Simulation summary

Crystal; Space group; System; Theory; Remark; Result; measured
C8H28F10N4O2Ti2; P2_1/c, no. 14; at 2.5 GPa; HSE06; not the ground state; calculated energy band gap 2.75 eV; -
Ta3AgAu; Cm; -; PBEsol; -; "electronic density of states near the Fermi level (within about 0.4 eV) 0.583 states/eV per atom; relative energy vs. I4mm ordering -1.027 meV per atom"; -
C6H5BrN2; P-1, no. 2; at 2 GPa; rVV10; doubtful; hole effective mass mh* harmonically averaged over directions 2.735 m₀; -
ordered Zr0.75Hf0.25O2; Pmm2, no. 25; +3% shear strain between [100] and [010]; rev-vdW-DF2; -; calculated energy band gap 4.04 eV; -
MnFe5Ga4; P4/mmm; -; PBEsol+DMFT; -; "max. long-lived d moment (PM state) 2.152 μB; maximum short-time (τ = 0) d-shell moment 2.725 μB"; -
Ni5S5O3; Cm, no. 8; -; HSEsol; -; electronic density of states near the Fermi level (within about 0.4 eV) 0.230 states/eV per atom; -
Bi2CuNaO2S2; P-4m2, no. 115; -; rev-vdW-DF2; -; ΔEf -0.92 eV per atom; -
ReSnS3Se; C2/m, no. 12; -; r2SCAN+D3(BJ); -; calculated energy band gap 0.00 eV; -
C14H12Cl6Si2; P-1, no. 2; +1.5% biaxial strain in the (001) plane, other dimensions held; rVV10; doubtful; electron effective mass 2.06 m₀; -
C10F4N4S4; P2_1/c, no. 14; -; HSE03; -; calculated energy band gap 1.93 eV; -
NiRhCo4; P-6m2, no. 187; -; PBEsol; -; lowest optical phonon frequency at Γ (imaginary shown as negative) 81.56 1/cm; -
Ag2CuAl2; I4mm; -; vdW-DF3-opt1; -; ΔEf -0.07 eV per atom; -
rock-salt potassium bromide; Fm-3m, no. 225; +3% uniaxial strain along [111], other dimensions held; evGW0@r2SCAN; -; calculated energy band gap 7.65 eV; unstrained KBr (Fm-3m): band gap = 7.4 eV
ordered In0.25Ga0.75As0.75Sb0.25; P3m1, no. 156; -; PBEsol; -; "G_VRH 31.41 GPa; Young's modulus (Voigt–Reuss–Hill average) 80.07 GPa; single-crystal elastic constant C11 102.4 GPa; single-crystal elastic constant C12 42.60 GPa; single-crystal elastic constant C13 28.70 GPa; single-crystal elastic constant C33 128.2 GPa"; -
Al4ScY3O12; Pm, no. 6; -; HSE06; -; V/N 9.9 A^3/atom; -
C18H14N2S4; P21/c; +1% biaxial strain in the (100) plane; HSE06+D3(BJ); doubtful; hole effective mass mh* harmonically averaged over directions 5.245 m₀; -